Compound & Symmetry & Method & Calculated lowest direct band-gap energy E$_{dir}$ [eV] & expt. \\
\hline
ordered In$_{0.5}$Ga$_{0.5}$S$_{0.5}$Se$_{0.5}$ & #160 & GW (G₀W₀@PBE) & 1.577 & - \\
tin dioxide & #180 & HSE06@PBE & 3.801 & SnO2 (rutile, P42/mnm): band gap = 3.59 eV \\